{"compound": "AuLaO3", "space_group": "Pbcm, #57", "method": "an optimally tuned hybrid (PBE-based, with a spin-orbit correction)", "calculated difference between the minimum direct gap and the fundamental gap with the optimally tuned hybrid functional [eV]": 0.00}
{"compound": "Cs2LaLuO4", "space_group": "C2/m", "method": "an optimally tuned hybrid (PBE-based, with a spin-orbit correction)", "calculated difference between the minimum direct gap and the fundamental gap with the optimally tuned hybrid functional [eV]": 0.02}
{"compound": "NaCu2InI6", "space_group": "C2", "method": "an optimally tuned hybrid (PBE-based, with a spin-orbit correction)", "calculated difference between the minimum direct gap and the fundamental gap with the optimally tuned hybrid functional [eV]": 0.00}
{"compound": "BaLi2GeS4", "space_group": "I-42m, #121", "method": "an optimally tuned hybrid (PBE-based, with a spin-orbit correction)", "calculated difference between the minimum direct gap and the fundamental gap with the optimally tuned hybrid functional [eV]": 0.00}
{"compound": "α-magnesium dihydride", "method": "an optimally tuned hybrid (PBE-based)", "calculated difference between the minimum direct gap and the fundamental gap with the optimally tuned hybrid functional [eV]": 1.00, "tuned fraction of short-range exact exchange [%]": 45.3, "second central moment of the Wannier function used in the tuning procedure [Å²]": 1.21}
{"compound": "Li3TaSe4", "space_group": "P-43m", "method": "an optimally tuned hybrid (PBE-based, with a spin-orbit correction)", "calculated difference between the minimum direct gap and the fundamental gap with the optimally tuned hybrid functional [eV]": 0.34}
{"compound": "defect chalcopyrite ZnGa2Se4", "space_group": "I-4", "method": "an optimally tuned hybrid (PBE-based, with a spin-orbit correction)", "calculated difference between the minimum direct gap and the fundamental gap with the optimally tuned hybrid functional [eV]": 0.00}
{"compound": "Sr2ScSbO6", "space_group": "P21/c", "method": "an optimally tuned hybrid (PBE-based, with a spin-orbit correction)", "calculated difference between the minimum direct gap and the fundamental gap with the optimally tuned hybrid functional [eV]": 0.00}